Calculations on an In dopant on an Au site (site 1 of 2) in orthorhombic La2Au3Ag (#69) (site fraction 1/18) with DFT (r2SCAN) yield an a-axis lattice constant of 7.411 Å, a cell length b of 9.511 Å, a c lattice constant of 16.61 Å, a doped-site bond distance d_avg, averaged over the 3 nearest neighbours of 2.727 Å and a per-atom volume change ΔV/V_0 of 0.176 %.
With r2SCAN+D3(BJ), we obtain for monoclinic ZrW2MoS8 (#8) an average DOS within approximately ±0.4 eV of the Fermi level of 0.259 states/eV per atom.